Simulation summary

compound; space group; case; method; result
AuCs2H5; I4mm; -; GGA-PBEsol; theoretical Eg^dir 1.281 eV
Ga6YCa2; -; (10-10)-oriented film, approximately 13 Å in thickness, {11-20}-oriented in the parent hexagonal frame, cadmium in place of the outermost calcium; HSE; electron work function 4.6 eV
BiCuSF2(110) surface; Cmcm; d_slab = 7.3 Å; HISS+SOC; theoretical E_gap 3.7 eV
Hf4SbAs2P; P-6m2; Bi_Sb, 1 of 4 replaced; HSE; energy of substitution 0.8 eV